r²SCAN+rVV10 gives L12 ScPt3 (space group Pm-3m) a total magnetic moment per atom of 0.00 μ_B/atom.
r2SCAN predicts that the iron palladium silicide Fe31Pd32Si (space group I4/mmm, No. 139) has a mass per unit volume of 9.77 g/cc, an energy relative to competing phases of 18 meV atom⁻¹, a cohesive energy of the solid of 4.52 eV atom⁻¹ and a density of states at the Fermi level of 0.52 per eV per atom.
r²SCAN+rVV10 predicts that V5Se4S4 (space group C2/m, No. 12) has a formation energy from the elements of -1.10 eV atom⁻¹.
r²SCAN+rVV10 predicts that Sr2IrZn intermetallic (space group R3m, No. 160) has an average volume per atom of 31.9 Å³ per atom.
r²SCANh predicts that CaBe8Cd7Ge16P32 (space group I-4, No. 82) has an average volume per atom of 20.0 Å³ per atom.
r2SCAN gives WMn3Ni12 intermetallic (space group Im-3m, No. 229) an incompressibility of 200 GPa.
HSE06 gives Cr2TiO8 (space group C2/m) a calculated bandgap energy of 2.74 eV.
r²SCAN+rVV10 gives Sc7Ge2Te2 (space group Imm2, No. 44) a largest atomic magnetic moment of 0.40 μB, a μ_0M_s of 0.00 T, a magnitude of the spin polarization at the Fermi level of 0.00 % and an energy by which FM order is favored over the best competing order of -8 meV per magnetic atom.
the study of doping limits (r²SCAN+rVV10, against HSE06's band edges) predicts that the silver zinc indium telluride AgZnInTe3 (space group C222, No. 21) has an E_pin(p-type) − E_VBM of 0.18 eV and a depth of the n-type pinning level below the bottom of the conduction band of 0.27 eV.
r2SCAN predicts that CaRh4P3 (space group P4/mmm) has an incompressibility of 167 GPa.
r2SCAN gives Pm2SeO6 (space group P21/c) an average volume per atom of 13.0 Å³ per atom.
derived from HSE06, and from the study of doping limits (r²SCAN+rVV10, against HSE06's band edges) gives the silver cadmium aluminum telluride AgCd2AlTe4 (space group I-42m, No. 121) a doping-limit window width of 0.78 eV.